First-principles data

TASK predicts that a Si dangling bond (backed by three Si, a model of the Pb1 centre) near the interface of SiO2 on Si(001) under 1.5% biaxial tension (1.1 angstroms inside the silicon from interface 1) (remark: one site in one model; shallow levels aren't counted) has a stable charge q for EV ≤ EF ≤ EC of Si of 0.00 e.